Task: estimate the RPBE result for cubic GeSiO4 [F-43m].
Answer: min. optical phonon freq. at Γ (imag. as negative) -148.5 cm^-1

Q: What does TPSS give for tetragonal intermetallic RuAl2 [I4/mmm] (P = 10 GPa)?
A: The min. optical phonon freq. at Γ (imag. as negative) is 285.6 cm^-1.

Q: What does Tersoff (force field) give for hexagonal SiGe [P-6m2] (ε_biax = -1.5% in the (10-10) plane, all other strains zero)?
A: The min. optical phonon freq. at Γ (imag. as negative) is 123.5 cm^-1.

Task: estimate the PET-MAD-S 1.6 (machine-learned potential) result for orthorhombic SnGe2C3 [Imm2].
Answer: min. optical phonon freq. at Γ (imag. as negative) 155.2 cm^-1